| formula | space group | functional | result |
|---|---|---|---|
| Ag3Sn2Si3P6 | I-43m, No. 217 | r²SCAN | bulk modulus 76 GPa |
| TiNb6In2 | C2/m, No. 12 | r²SCAN | electrons per atom (filled shells, Ti 3d) 2.7; band centre from the Fermi level (filled shells, Ti 3d) -1.27 eV; electrons per atom (filled shells, Nb 4d) 4.3; band centre from the Fermi level (filled shells, Nb 4d) -1.68 eV; electrons per atom (filled shells, In 5s) 1.0; band centre from the Fermi level (filled shells, In 5s) -6.38 eV |
| Cs4AgCa3F12 | Im-3m, No. 229 | r²SCAN | mean electron mass 27.00 electron masses |
| scheelite-type LiBiF4 | - | r²SCAN | gap slope with pressure 15.0 meV/GPa; calculated gap slope with log volume -1.16 eV; calculated least direct gap slope with log volume -0.83 eV; hydrostatic bulk modulus 77.3 GPa |